Calculated properties

1. tetragonal In$_2$ZnPd$_3$ in P4/mmm: DFT-r2SCAN formation enthalpy -0.6 eV atom⁻¹
2. tetragonal W$_7$Ta in P4/mmm, Zr at the Ta position (ZrTa), sublattice concentration 1/4: DFT-r2SCAN length of lattice vector a 4.506 Å, c 6.379 Å, average bond length at the dopant site (8 nearest neighbors) 2.793 Å, ΔV$_{atom}$/V$_{atom}$ 0.505 %
3. tetragonal AlCuNb in I4mm: DFT-PBEsol formation enthalpy -0.2 eV atom⁻¹
4. SrNiGe3 in I4mm, Fe substituting for Ni, 1 in 5: DFT-PBEsol substitutional energy 0.7 eV
5. tetragonal Ga$_3$TlS$_4$ in I422: MACE-MPA-0 (machine-learned potential) mean atomic volume 23 Å^3/atom
6. orthorhombic Sn$_4$Zn$_3$CuBa$_2$ in C222, Ge at the Sn position (GeSn) (site 1 of 3), sublattice concentration 1/12: PET-MAD-S 1.6 (machine-learned potential) substitutional energy 0.2 eV
7. triclinic Zn$_3$Rb$_6$PTe$_5$ in P1, middle dopant pair: DFT-HSE06 computed largest E$_g$ near the Fermi energy 1.250 eV, computed highest occupied to lowest unoccupied eigenvalue gap 1.210 eV, cell spin magnetic moment 2 μ_B, largest atomic spin magnetic moment 0.473 μ_B, pair interaction energy (negative = attractive) 0.003 eV
8. trigonal InNO$_2$ in P3$_1$21: DFT-r2SCAN bulk modulus B 22 GPa
9. tetragonal Ni$_3$Ta$_2$ in P4/nmm, Nb at the Ta position (NbTa) (10-fold site), sublattice concentration 1/16: BEEF-vdW electronic density of states near the Fermi level (within about 0.4 eV) 0.541 states/eV per atom
10. monoclinic NiCuSrF$_6$ in C2, neutral F monovacancy (VF) (site 3 of 3), pure-element reservoirs, 27-atom supercell: DFT-r2SCAN defect formation energy 4.4 eV
11. tetragonal IrFeYSi$_2$ in I$\bar{4}$m2, Co at the Fe position (CoFe), sublattice concentration 1/5: DFT-HSE06 substitutional energy -1.2 eV
12. monoclinic BiSn$_2$Ag(001) in P2$_1$/m, 11.1 Å thick: DFT-PBEsol surface energy σ 0.4 J/m²
13. ZnIn2S2Se2 in P1, P substituting for Se (site 2 of 2), 1 in 10: DFT-PBEsol cell spin magnetic moment 1 μ_B, largest atomic spin magnetic moment 0.387 μ_B
14. orthorhombic AgKRbP in Amm2, Ba at the Rb position (BaRb), sublattice concentration 1/8: DFT-r2SCAN length of lattice vector a 5.993 Å, b-axis lattice constant 10.06 Å, c 7.841 Å, average bond length at the dopant site (15 nearest neighbors) 3.740 Å, ΔV$_{atom}$/V$_{atom}$ -0.876 %
15. tetragonal Au$_8$Nb in I4/mmm: MS1 electronic density of states near the Fermi level (within about 0.4 eV) 0.626 states/eV per atom
16. orthorhombic ordered Hf$_{0.5}$Zr$_{0.5}$Zn$_2$(100) in Immm, 8.5 Å thick: DFT-PBEsol surface energy σ 1.9 J/m²